| compound | symmetry | case | method | remark | γ_surf [J/m^2] |
|---|---|---|---|---|---|
| Cd3ZnS3Se | Cm | (010) surface, 10.2 Å film | r2SCAN+D3(BJ) | doubtful: it includes the strain energy of another functional's geometry | 0.49 |
| ScNi₂Ga | Fm3̄m, No. 225 | (110) surface, 6.3 Å thin film | PET-OMat-S (machine-learned potential) | - | 1.31 |
| FrVTe₂ | C2/c, No. 15 | (001) surface, 5.6 Å thin film | DFT-PBEsol | - | 0.42 |
| Pb₄SnS₄Se | Cm, No. 8 | (010) surface, 8.4 Å thin film | PET-OMat-S (machine-learned potential) | - | 0.20 |
| Sc6PdSi2 | P-62m | (10-10) surface, 12.6 Å film | DFT-r2SCAN | - | 1.22 |
| Fe₂PtNi | R3̄m, No. 166 | (112̄0) surface, 5.2 Å thin film | DFT-r2SCAN | - | 2.02 |
| Ba5O4 | I4/m | (101) surface, 9.3 Å film | MACE-MPA-0 (machine-learned potential) | - | 0.06 |
| Ga₄NP₂Sb | P3m1, No. 156 | (112̄0) surface, 5.7 Å thin film | DFT-HSE06 | doubtful: it includes the strain energy of another functional's geometry | 0.34 |
| Ba₃NF₃ | P2₁/m, No. 11 | (010) surface, 4.0 Å thin film | DFT-HSE06 | - | 0.38 |
| Ba₂Cu₄Zn₅ | C2/m, No. 12 | (100) surface, 5.1 Å thin film | r2SCAN+SOC | doubtful: it includes the strain energy of another functional's geometry | 0.72 |
| Pd₂SnP | Pnma, No. 62 | (001) surface, 13.6 Å thin film | DFT-r2SCAN | - | 1.32 |
| Ti4InSnC2 | P-6m2 | (11-20) surface, 7.8 Å film | DFT-r2SCAN | - | 2.21 |
| AcOH | R3̄m, No. 166 | (101̄0) surface, 6.0 Å thin film | DFT-r2SCAN | doubtful: it includes the strain energy of another functional's geometry | 1.14 |
| Hg3ZnTe4 | I-42m | (100) surface, 9.6 Å film | SevenNet-0 (machine-learned potential) | - | 0.24 |
| Zr₅C₄N | Immm, No. 71 | (010) surface, 4.6 Å thin film | r2SCAN+SOC | doubtful: it includes the strain energy of another functional's geometry | 1.78 |
| Ag3Cu2 | P4/nmm | (101) surface, 8.4 Å film | AM05 | doubtful: it includes the strain energy of another functional's geometry | 1.47 |
| Mo₃RuCo₂Si₃ | P3m1, No. 156 | (112̄0) surface, 7.9 Å thin film | HSEsol | doubtful: it includes the strain energy of another functional's geometry | 2.49 |
| Ni₃Te₂Se₄ | C2/m, No. 12 | (010) surface, 3.7 Å thin film | DFT-HSE06 | doubtful: it includes the strain energy of another functional's geometry | 0.40 |
| LaPd8In2 | P-1 | (010) surface, 12.3 Å film | DFT-PBEsol | - | 1.44 |
| LaCrS₃ | Pnma, No. 62 | (001) surface, 6.5 Å thin film | DFT-PBEsol | - | 0.89 |
| Ba₂Se₃ | P1̄, No. 2 | (010) surface, 14.7 Å thin film | PET-OMat-S+D3(BJ) (machine-learned potential) | - | 0.56 |
| PbSnSSe | Cm, No. 8 | (010) surface, 18.8 Å thin film | DFT-r2SCAN | - | 0.25 |
| ordered TiGe₀.₅Si₁.₅ | Pmm2, No. 25 | (110) surface, 4.5 Å thin film | optPBE-vdW | doubtful: it includes the strain energy of another functional's geometry | 1.25 |
| ordered CdS₀.₅Se₀.₅ | Pmmn, No. 59 | (010) surface, 11.0 Å thin film | DFT (LDA) | doubtful: it includes the strain energy of another functional's geometry | 0.46 |